First-principles data

compound & symmetry & case & functional & remark & result & experiment \\
\hline
zinc-blende CdS & F-43m & - & DFT (PBEsol) & doubtful & average electronic part of the relative permittivity 6.428; static refractive index n(0) averaged over directions 2.535 & electronic permittivity 5.27 (zincblende), refractive index 2.5 (hawleyite, at 589 nm) \\
PtSnTiS$_6$ & R3, no. 146 & - & DFT (r2SCAN) & doubtful & average electronic part of the relative permittivity 10.52; static refractive index n(0) averaged over directions 3.244 & - \\
Sr$_6$As$_3$I$_2$Cl & C2/m, no. 12 & - & DFT (r2SCAN) & - & average electronic part of the relative permittivity 5.163; static refractive index n(0) averaged over directions 2.272 & - \\
AlInCu$_2$O$_4$ & C2/m, no. 12 & - & EV93 & - & average electronic part of the relative permittivity 5.178; static refractive index n(0) averaged over directions 2.276 & - \\
BaPbNb2N2O4 & I4mm & - & DFT (r2SCAN) & - & average electronic part of the relative permittivity 6.072; static refractive index n(0) averaged over directions 2.464 & - \\
GeGa$_2$O$_4$ & Ama2, no. 40 & - & DFT (PBEsol) & - & average electronic part of the relative permittivity 3.919; static refractive index n(0) averaged over directions 1.980 & - \\
Be$_2$AsN$_3$ & Cmc2$_1$, no. 36 & under 10 GPa & DFT-LDA & - & average electronic part of the relative permittivity 5.184; static refractive index n(0) averaged over directions 2.277 & - \\
AlPOTe3 & P1 & - & r²SCAN+D3(BJ) & doubtful & average electronic part of the relative permittivity 7.372; static refractive index n(0) averaged over directions 2.715 & - \\
PdCs$_2$H$_4$ & P4$_2$/mnm, no. 136 & - & DFT (PBEsol) & - & average electronic part of the relative permittivity 3.053; static refractive index n(0) averaged over directions 1.747; signed birefringence (n$_ε$ − n$_ω$) 0.021 & - \\
Al$_3$AgAs$_2$Te$_2$ & P$\bar{4}$m2, no. 115 & - & r²SCAN+D3(BJ) & - & average electronic part of the relative permittivity 8.006; static refractive index n(0) averaged over directions 2.829 & - \\
SiO2 & I-4 & - & DFT (r2SCAN) & - & average electronic part of the relative permittivity 2.062; static refractive index n(0) averaged over directions 1.436; signed birefringence (n$_ε$ − n$_ω$) 0.002 & SiO2 (amorphous): electronic permittivity 2.25; SiO2 (amorphous, fused quartz): refractive index 1.46 (visible); SiO2 (quartz, P3121): size of the birefringence 0.009 (amethyst quartz) \\
TlKS & P3m1, no. 156 & - & DFT (PBEsol) & - & average electronic part of the relative permittivity 5.733; static refractive index n(0) averaged over directions 2.394 & - \\